hexagonal AlV2C (P63/mmc, no. 194), migration of the Cr interstitial; RPBE on r2SCAN geometries (remark: not checked against measurements); migration barrier (within the (001) plane): 0.45 eV; upper bound on the migration barrier (in all three dimensions): 4.21 eV; solution energy at the highest saddle (against bulk Cr): 4.29 eV
chemisorbed H atom on acac-modified Ru(10-15) (ligand density 2.4 nm⁻²), 1.69 nm² cell, acac: acetylacetonate; rev-vdW-DF2; shortest bond from adsorbate H to surface Ru: 1.87 Å
RhSi (Pnma), Ir migration by the vacancy mechanism, starting from Ir on Si's site and a vacancy of Si, whose lowest pair has Ir moved to Rh's site, axes b < a < c; r²SCAN; Bader charge of Ir (in the lowest state): -1.23 e; magnetic moment of Ir (in the lowest state): 0 μB; relaxation volume (in the lowest state): -0.6 Å³; shortest Ir-Si distance (in the lowest state): 2.32 Å; shortest Ir-Rh distance (in the lowest state): 2.49 Å
amorphous In-Ga-Zn-O (In:Ga:Zn = 2:1:2), Zn atom (bonded to 5 O; 3.69 Å from the defect) at an O vacancy (charge 0; the missing O was bonded to 1 Ga and 3 Zn; nearest metals Zn at 1.2 Å, Ga at 1.9 Å, Zn at 2.3 Å, Zn at 2.6 Å and Zn at 3.6 Å); HSE06 on r2SCAN geometries (remark: such values missed their lab check; a learned potential made the glass); quadrupole coupling C_Q of ⁶⁷Zn: 4.2 MHz
cubic W (Im-3m, no. 229), substitutional Be impurity (Be_W); r²SCAN; Bader charge of Be: 1.03 e; magnetic moment of Be: 0 μB; relaxation volume: -4.4 Å³; shortest Be-W distance: 2.74 Å
bixbyite Y2O3, interstitial Mn (Mn_i), at the energy minimum of the migration path; HSE (remark: depends on the cell's size; a rival form or path lies close; the supercell may bias an open shell's anisotropy; not checked against measurements); lowest principal value of the elastic dipole (positive if it expands the crystal) (charge +3, Fermi level at the valence band top): 8.5 eV; middle principal value of the elastic dipole (positive if it expands the crystal) (charge +3, Fermi level at the valence band top): 14.2 eV; highest principal value of the elastic dipole (positive if it expands the crystal) (charge +3, Fermi level at the valence band top): 16.1 eV
gallium zinc oxide (amorphous, 5 Ga per 1 Zn), Ga atom (bonded to 5 O at 1.87 to 2.05 Å), no defects, quench #3; LAK on r2SCAN geometries (remark: such values missed their lab check; a learned potential made the glass); quadrupole coupling C_Q of ⁷¹Ga: 22.8 MHz
4H-SiC, pair made of C-site F and a vacancy on the C sublattice (F_C–V_C), kk configuration on C sites, total magnetic moment 1 μ_B for q = +2 and 0 μ_B for q = +1, metastable configuration for q = +1; HISS (remark: such values missed their lab check); relaxation energy (charge +2, from the geometry of charge +1): 0.55 eV; Huang Rhys factor (charge +2, from the geometry of charge +1): 11; effective phonon energy (charge +2, along the +2/+1 configuration coordinate): 46 meV; relaxation energy (charge +1, from the geometry of charge +2): 0.60 eV; Huang Rhys factor (charge +1, from the geometry of charge +2): 10; effective phonon energy (charge +1, along the +2/+1 configuration coordinate): 52 meV
Al3Hf (I4/mmm), free-standing 2.96 nm thick (101) film, D022 structure, 33 atomic layers, both faces Al-terminated and cut 0.90 Å above the next Al layer; RPBE on rescaled r2SCAN geometries (remark: this method missed its lab check on elements' work functions; partly reconstructed from the ideal cut); work function: 4.06 eV
monoclinic Ga2O3, pair made of Ga-site Mg and Ga-site Zn (Mg_Ga–Zn_Ga), charge 0, spin 1, on the Ga site with 4 O at a mean 1.84 Å and the Ga site with 6 O at a mean 2.00 Å, about C1 symmetry, nucleus: Mg with 6 O at 2.01 to 2.13 Å, part of the defect, 2.07 Å from the atom with the most spin; HSE (remark: the ground state is unsure; the isotropic part lacks core polarization); isotropic ²⁵Mg hyperfine coupling a: 1.10 MHz; axial ²⁵Mg hyperfine coupling b (A∥ = a + 2b): -0.14 MHz
gaseous ZrH(vinyl)3, name: hydridotrivinylzirconium; binary-encounter-Bethe (BEB) theory on G0W0 levels//ωB97X-D3(BJ) (remark: not checked against measurements); electron-impact ionization rate coefficient (Maxwellian electrons, kT = 2 eV): 9.1e-16 m³/s; electron-impact ionization rate coefficient (Maxwellian electrons, kT = 3 eV): 6.5e-15 m³/s; electron-impact ionization rate coefficient (Maxwellian electrons, kT = 5 eV): 3.7e-14 m³/s; electron-impact ionization rate coefficient (Maxwellian electrons, kT = 10 eV): 1.7e-13 m³/s
monoclinic ZrO2 (P21/c, no. 14), pair made of O-site F and Zr-site Nb (F_O–Nb_Zr), ground-state configuration in each charge state; HSE (remark: the supercell may bias an open shell's anisotropy; not checked against measurements); change in formation energy at a hydrostatic volume change of -1.5% (charge 0): 30 meV; change in formation energy at a hydrostatic volume change of +1.5% (charge 0): -20 meV; change in formation energy at -2% biaxial strain in the (001) plane (charge 0): -27 meV; change in formation energy at +2% biaxial strain in the (001) plane (charge 0): -18 meV; change in formation energy at -1% strain under uniaxial stress along [100] (charge 0): 18 meV; change in formation energy at +1% strain under uniaxial stress along [100] (charge 0): -18 meV
Ni3Al (Pm-3m), I trapped at a vacancy of Al, I next to 12 Ni, including the vacancy's formation, I taken from HI with release of H2, removed Al referred to the pure element; r²SCAN (remark: not checked against measurements; run without spin, though r2SCAN would give the crystal moments); solution energy (without zero-point energy): 3.94 eV; solution energy (with zero-point energy): 3.96 eV
polar orthorhombic (Pca21) HfO2 with Sr on 3.12% of the cation sites, compensating vacancies on 1.56% of the O sites and uncompensated vacancies on 1.56% of the O sites, stress-free, one quasi-random Hf31SrO62 cell, lowest unconstrained path found for polarization reversal in 32 formula units; GGA-PBEsol (remark: not checked against measurements; may be too high; a path that begins at a vacancy wasn't tried); switching barrier: 53.6 meV per formula unit
bare (001) surface of monoclinic HfO2, C atom (in C2H5O; bonded to 2 H, O and C) of reacted Si(OEt)4 (split into C6H15O3Si (on Hf and O) and C2H5O (on Hf)), at a coverage of 0.95/nm²; r2SCAN on r2SCAN+rVV10 geometries (remark: the surface is metastable, as it has a lower form; other products may be lower); Bader charge of C (ground state): 0.50 e; Bader charge of C (with the core hole, counting its charge): -0.59 e; adsorbate's gain of Bader electrons with the core hole (which overstates the charge transfer): 0.18
Si, pair made of a substitutional Au impurity and interstitial Cr (Au_Si–Cr_i), μ_tot(q = 0) = 3 μB, μ_tot(q = -1) = 4 μB; r²SCAN (remark: one charge would lose its carrier to a band; such energies were too low in their lab check); vertical emission energy if radiative (hole capture at charge -1): 0.75 eV
the aqueous cleavage of the Al-As bond of Al(OH)2(H2O)-AsH2 (a cluster model of AlAs) by HCl, 3 further explicit waters, etchant at 1 mol/L, its parts already together, direct path with no adduct; LC-ωPBE-D3(BJ)/SMD//B3LYP-D4 (remark: this method missed its lab check; the change with temperature is unreliable; the metal has fewer neighbors than in many solids, so may react far more easily than its film; the metal may hold too few waters; ωB97M-V's barriers on metals are below measured ones); log10 of the Eyring rate per bond in s⁻¹ (80 °C, 1 mol/L of preassociated etchant): 6.0
cubic Al3GaP4 (P-43m, no. 215), Ga-site Fe (Fe_Ga), alloy with an ordered atomic arrangement; HSE (remark: less sure for a partly filled d or f shell; this method missed its lab check); transition level above valence band (0/-1): 1.02 eV; transition level below conduction band (0/-1): 1.29 eV
HF-mediated aqueous Si-O bond scission in Si(CH2Cl)(CH3)2-OSiH3, modelling a silylated oxide or a low-k film, 3 additional explicit water molecules, 1 M etchant, associative mechanism; PBE0-D3(BJ)/SMD//B3LYP-D4 (remark: this method missed its lab check; in ωB97M-V/SMD it lies below a neighboring minimum, so is no barrier from that side); Gibbs energy of the first transition state relative to the separated reactants (Si-F forms and 2 H transfers, 25 °C): 103.4 kJ/mol; Gibbs energy of the second transition state relative to the separated reactants (Si-O breaks and 2 H transfers, 25 °C): 99.2 kJ/mol
glassy Ta2O5, one Kr atom, min.-energy site, 1 cell, d(center–nearest atom) = 3.22 Å in pristine glass, min. contact d(Kr···O) = 3.25 Å; PBE0-D3(BJ) on r2SCAN+rVV10 geometries (remark: not checked against measurements; a learned potential made the glass); solution energy (from the free gas, negative if bound): -0.34 eV
β-Si3N4(0001) carrying 6.0 Si–H/nm² and 6.0 NH/nm², one impact of a neutral 50 eV Ar atom, normal incidence, impact parameter 0.10 Å to H (0.6 Å above the top) and 0.53 Å to N (0.2 Å below the top), slab at 0 K; r2SCAN molecular dynamics (remark: not checked against measurements; a longer run might end differently; one trajectory, not a mean); number of the slab's bonds left broken (between the atoms that remain, after relaxing): 4; number of new bonds in the slab (between the atoms that remain, after relaxing): 4
the gas-phase dissociation Y(NMe2)3⁺ → Y(NMe2)2 + NMe2⁺ (rearranged); ωB97M-V//ωB97X-D3(BJ) (remark: not checked against measurements); dissociation energy at 0 K: 2.47 eV
reaction AlH(Me-amd)* → Al(Me-amd)* + H* on Al-terminated NiAl(100), Me-amd: N,N'-dimethylacetamidinate; RPBE//rev-vdW-DF2; activation barrier from the adsorbed reactant: 0.88 eV
gas-phase oxidative addition Rh(MeC(NMe)2)(CO) + CH3CH2I → Rh(MeC(NMe)2)(C2H5)I(CO), Me-amd: N,N'-dimethylacetamidinate; ωB97X-D3(BJ); activation entropy at 298 K and 1 bar (from separated reactants, singlet path): -193.4 J/(mol K); zero-point contribution to the activation enthalpy (from separated reactants, singlet path): 0.1 kJ/mol